Computed values

Crystal  Symmetry  Case  Functional  Remark  Result
5-layer stack of WS2 in AbA BcB CbC BaB AcA stacking  -  atomic planes listed from the bottom, A/B/C for anions and a/b/c for cations  rev-vdW-DF2  not checked against measurements  average electrostatic potential at the atoms of layer 2 relative to those of layer 1 (layers numbered from the bottom) -52.4 mV; average electrostatic potential at the atoms of layer 3 relative to those of layer 2 (layers numbered from the bottom) -0.5 mV; average electrostatic potential at the atoms of layer 4 relative to those of layer 3 (layers numbered from the bottom) -60.7 mV; average electrostatic potential at the atoms of layer 5 relative to those of layer 4 (layers numbered from the bottom) -68.9 mV
gas-phase reaction Cd(OtBu)2 → Cd(OH)(OtBu) + Me2C=CH2  -  -  transition-state theory on ωB97M-V//PBE0-D3(BJ)  not checked against measurements  log10(k∞/s⁻¹) at 200 °C -13.5; log10(k∞/s⁻¹) at 300 °C -8.6; log10(k∞/s⁻¹) at 400 °C -5.2
gaseous Ti(C5Me5)(OMe)3  -  name: trimethoxo(pentamethylcyclopentadienyl)titanium  ωB97M-V without VV10//ωB97X-D3(BJ)  not checked against measurements  mean static electronic polarizability ⟨α⟩ 30.0 Å³
ruthenium antimonide (RuSb)  Pnma, No. 62  r²SCAN geometry, b < a < c setting  LAK  -  ρ₀λ product along a (constant mean free path approximation) 15.6 ×10⁻¹⁶ Ω m²; ρλ along the b axis at constant λ 9.33 ×10⁻¹⁶ Ω m²; ρλ along the c axis at constant λ 14.6 ×10⁻¹⁶ Ω m²; ρ_0λ from the directionally averaged conductivity in the constant-mean-free-path approximation 12.5 ×10⁻¹⁶ Ω m²
electron-induced cleavage of a free SnCl2(OH2) molecule into neutral SnCl2, the H2O⁺ fragment ion and 2 outgoing electrons  -  -  CCSD(T)//ωB97X-D3(BJ)  not checked against measurements  thermochemical onset at 0 K 13.16 eV
the gas-phase dissociation HfBr(NMe2) → Hf(NMe2) + Br  -  -  B2GP-PLYP-D3(BJ)//ωB97X-D3(BJ)  not checked against measurements; the spin-orbit correction may lower a closed shell slightly too much  dissociation energy at 0 K 4.64 eV
HfO2 (amorphous)  -  reaction Hf-O + NH3 → Hf-NH2 + H-O of one molecule with one Hf-O bond, attack on the Hf of one HfO7 unit, at a 1.92 Å bond selected for a low-lying TS and product, leaving O shared by 2 Hf at an angle of 113°  r²SCAN+rVV10  a learned potential made the glass; other bonds change too  zero-point energy correction to the pre-reaction complex energy (relative to the free gas and the empty glass) 0.16 eV
4-cation-layer free-standing (0001) slab of hexagonal wurtzite ZnO (P63mc)  -  2×2 slab, positive and negative faces covered with OH⁻ and H⁺, respectively, at 2 per 36 Å² each  r²SCAN+rVV10  not checked against measurements  cation sublattice layer spacing L1–L2 (L1 at the positive face of the polarization P) 2.623 angstrom; cation sublattice layer spacing L2–L3 (L1 at the positive face of the polarization P) 2.601 angstrom; cation sublattice layer spacing L3–L4 (L1 at the positive face of the polarization P) 2.614 angstrom
isolated system of one neutral platinum atom and one neutral bismuth atom  -  lowest potential curve found, separated-atom asymptote set to zero  scalar-relativistic MP2  not checked against measurements; lacks spin-orbit coupling, which matters here  E_int at R = 1.2 Å 165.5 eV; E_int at R = 1.3 Å 106.9 eV; E_int at R = 1.4 Å 68.14 eV; E_int at R = 1.5 Å 42.48 eV; E_int at R = 1.6 Å 25.42 eV; E_int at R = 1.8 Å 7.114 eV
a single Cu adatom at a close-packed step, with Zn in every second site of its edge, of Cu(100)  -  -  transition-state theory on PBEsol with r²SCAN+rVV10's prefactor  the same calculation in r2SCAN+rVV10 missed its lab check on barriers; the added element's arrangement is assumed  hop frequency per pathway on the terrace at 25 °C 74 s⁻¹; hop frequency per pathway on the terrace at 100 °C 10000 s⁻¹; hop frequency per pathway on the terrace at 250 °C 2.9e+06 s⁻¹; hop frequency per pathway on the terrace at 400 °C 6.7e+07 s⁻¹
the gas-phase dissociative electron attachment e⁻ + BBr3(PMe3) → BBr2(PMe3) + Br⁻  -  -  r²SCAN-D4//ωB97X-D3(BJ)  not checked against measurements  thermochemical onset at 0 K 0.43 eV
gaseous RhO  -  name: rhodium monoxide  ωB97M-V//ωB97X-D3(BJ)  -  ground-state 2S + 1 value 4
m-phase ZrO2 (P21/c) containing lutetium at 12.5% and niobium at 12.5% of all cations  -  zero stress, one Zr24Lu4Nb4O64 special quasirandom structure (SQS)  r²SCAN+rVV10  -  mean strain-clamped static permittivity, electronic plus ionic 21.0; lowest principal low-frequency permittivity at constant strain, electronic plus ionic 16.7; intermediate principal value of the clamped static dielectric tensor 22.3; highest principal component of the static clamped-strain permittivity 24.1
gaseous tetrakis(diethylamido)zirconium (Zr(NEt2)4)  -  C atom (bonded to 3 H and C; one of 8 alike), isolated molecule  r²SCAN on r²SCAN+rVV10 geometries  -  C Bader charge (ground state) 0.06 e; final-state Bader charge of C, including the core-hole charge -1.06 e; full span of initial-state C 1s XPS shifts within the set of like atoms (highest − lowest) 0.23 eV
amorphous SiO2 film surface with an areal OH density of 4.1/nm²  -  reaction [C2HN3]H* + RuO4 → [C2HN3]ORuO2(OH)* at a full inhibitor layer of 1,2,4-triazole (bound by triazole + OH* → C2H2N3* + H2O; 3.4 per nm²), supercell area 1.45 nm², p_gas = 10 Pa  transition-state theory on HSE06-D3(BJ)//r²SCAN+rVV10  not checked against measurements; one patch of a glass that a learned potential made; the slab has a lower form; with estimated vibrations  activation energy for reaction out of the adsorbed state from the Arrhenius equation at 250 °C 1.06 eV; log10 of the first-order rate constant for reaction of the adsorbed species, in s⁻¹, at 250 °C 1.4; log k_b (base 10, backward reaction, s⁻¹) at 250 °C -16.0; log10 γ (γ = reaction probability per collision) at 250 °C -10.2
gaseous BH3(SMe2)  -  name: (dimethyl sulfide)trihydridoboron  ωB97X-D3(BJ)  -  Hirshfeld partial charge on boron -0.13 e; Hirshfeld partial charge of each terminal H ligand at the B center -0.09 e; Hirshfeld charge on the dimethyl sulfide ligand 0.40 e
Ni-Al compound NiAl  Pm-3m, No. 221  isolated 0.72 nm thick (100) slab, thickness 5 atomic layers, two Al-terminated surfaces, plus an ordered top-side Cl adlayer, areal density 6.1 at./nm²  r2SCAN  -  vertical distance of chlorine above the slab's uppermost atom 2.15 angstrom; shortest Cl–Al adsorbate–substrate distance 2.15 angstrom
the gas-phase dissociation ZnEt2(NHMe2)⁺ → ZnEt(NHMe2)⁺ + C2H5  -  -  ωB97M-V//ωB97X-D3(BJ)  not checked against measurements  0 K dissociation energy 0.56 eV
bixbyite In2O3  Ia-3, No. 206  scandium replacing indium, charge +1, spin 1/2, on the In site with 6 O at a mean 2.19 Å, about C1 symmetry, nucleus: In with 6 O at 2.14 to 2.35 Å, 2.35 Å from the atom with the most spin, mean of 2 alike  r²SCAN on HSE06 geometries  the isotropic part lacks core polarization  A_iso(¹¹⁵In) -55.1 MHz; axial hyperfine parameter b for indium-115 (with A∥ = a + 2b) 1.25 MHz
Si  Fd-3m, No. 227  under [111] uniaxial compressive stress  HSE06 on r²SCAN geometries  not checked against measurements; a rough estimate, from a coarse k-mesh  compressive strength of the perfect crystal (estimated at the strain of the r²SCAN stress peak) 29.0 GPa
SiIN(CH3)2(a) → N(CH3)2(a) + SiI(a) at the Si-terminated WSi2(112) surface, tetragonal polymorph  -  -  rev-vdW-DF2  -  nitrogen-silicon distance in the activated complex (bond being broken) 2.47 angstrom; absolute value of the transition-state imaginary frequency, frozen slab 28 1/cm; Bader charge on the adsorbate in the transition state (net) -0.74 e; ZPE correction to E_a,fwd -0.04 eV
surface reaction SiH3N(C(CH3)(NCH(CH3)2))(CH(CH3)2)(ads) → iPr-amd(ads) + SiH3(ads) on NiSi2(111) with Si termination  -  iPr-amd: N,N'-diisopropylacetamidinate  rev-vdW-DF2  this method missed its lab check  barrier height from the adsorbed reactant to the transition state 0.34 eV; energy of the activated complex relative to the reactant in the gas phase -0.31 eV
layered hexagonal (held flat) GaN with Sc on 20.8% of the cation sites  -  stress-free, one quasi-random Ga38Sc10N48 cell  r²SCAN+rVV10  -  unit-cell volume per cation site 22.90 Å³; lattice parameter ratio c/a 1.350
adsorbate-free W (110) facet  -  Cl atom (bonded to 3 W of the surface; one of 2 alike) of the adsorbed product of the step MoO2Cl* → MoO2* + Cl* (earlier: MoO2Cl2 dissociates at its bond to Cl), θ = 0.88 nm⁻²  RPBE ΔSCF on r²SCAN+rVV10 geometries  not checked against measurements; the product may have lower forms  Cl 2p3/2 core-electron binding energy shift (ΔCEBE) relative to Cl bound to Mo in an isolated MoO2Cl2 molecule once the adsorbate-free substrate's work function is added -2.08 eV
isolated system of one neutral zirconium atom and one neutral tin atom  -  lowest electronic state found, head-on collision, vs. center-of-mass energy  scalar-relativistic ωB97M-V  not checked against measurements  minimum interatomic separation R_min in a collision at 1 eV 2.107 angstrom; minimum interatomic separation R_min in a collision at 3 eV 1.991 angstrom; minimum interatomic separation R_min in a collision at 10 eV 1.779 angstrom; minimum interatomic separation R_min in a collision at 30 eV 1.520 angstrom; minimum interatomic separation R_min in a collision at 100 eV 1.212 angstrom; minimum interatomic separation R_min in a collision at 300 eV 0.943 angstrom
amorphous In-Ga-Zn oxide (In:Ga:Zn = 1:3:6)  -  O atom (neighbours Zn at 1.97 Å (which has 4 O), Zn at 2.01 Å (5 O), Zn at 2.05 Å (5 O), In at 2.10 Å (6 O)), defect-free, quenched sample 1  r2SCAN  not checked against measurements; a learned potential made the glass  O 1s binding energy shift without final-state effects, relative to the O average in the defect-free film -0.22 eV
gas-phase reaction NF2Cl → NF2 + Cl  -  -  a collision-limit estimate on r²SCAN-D4//PBE0-D3(BJ)  not checked against measurements  upper limit of log10 k∞ (k∞ in s⁻¹) at 200 °C 0.9; upper limit of log10 k∞ (k∞ in s⁻¹) at 300 °C 3.7; upper limit of log10 k∞ (k∞ in s⁻¹) at 400 °C 5.6
gas-phase dissociative electron attachment e⁻ + BH(NEt2) → BH⁻ + NEt2  -  -  ωB97M-V//ωB97X-D3(BJ)  not checked against measurements  thermochemical onset at 0 K 4.38 eV
the gas-phase ion-pair formation e⁻ + SbCl → Sb⁺ + Cl⁻ + e⁻  -  -  CCSD(T)//ωB97X-D3(BJ)  not checked against measurements; an atom's spin-orbit lowering may be too small  thermochemical onset at 0 K 8.17 eV
SiO2 film on the Si(001) substrate in model 4  -  O atom (bonded to 2 Si at 1.61 to 1.63 Å with an angle of 139°; 6.5 Å into the amorphous SiO2 from the interface) in a stack  HSE06  one small model of the interface  ground-state intrinsic atomic orbital (IAO) charge on the oxygen atom -0.93 e
bare Ru(0001)  -  reaction HfCp2Cl2 → Hf(C5H5)2Cl* + Cl* (HfCp2Cl2 = dichlorobis(cyclopentadienyl)hafnium) at a full inhibitor layer of acetic acid (bound by AcOH → C2H3O2* + ½ H2; 7.6 per nm²), 1.57 nm² cell, gas at 10 Pa  transition-state theory on r²SCAN+rVV10  not checked against measurements; a surface atom is drawn up, over an unknown barrier; an inhibitor lifts off the surface, over an unknown barrier; from a constrained structure, not a true saddle; includes a rearrangement of the surface; the final products' energy is unknown; the inhibitors move aside, over an unknown barrier; with estimated vibrations  base-10 logarithm of the per-site net rate in s⁻¹ at 150 °C, assuming no competing reactions -48.7; base-10 logarithm of the per-site net rate in s⁻¹ at 250 °C, assuming no competing reactions -39.8; base-10 logarithm of the per-site net rate in s⁻¹ at 350 °C, assuming no competing reactions -33.8
aqueous Si(OH)F2-OSiH3 + NH3 reaction (Si–O cleavage, SiO2 cluster model)  -  explicit solvation by 3 further H2O, 1 mol dm⁻³ etchant, by an associative mechanism  r²SCAN-D4/SMD//B3LYP-D4  this method missed its lab check  ΔG(separated reactants → adduct IM3) at 25 °C 42.6 kJ mol⁻¹; ΔG(TS4) vs. separated reactants (Si–O cleavage, 25 °C) 43.5 kJ mol⁻¹; ΔG of the product complex vs. separated reactants (25 °C) 16.4 kJ mol⁻¹